Computed values

hexagonal Mo2K3O7I [P63/mmc]
functional: AM05
hole conductivity effective mass (directional harmonic mean): 5.715 m0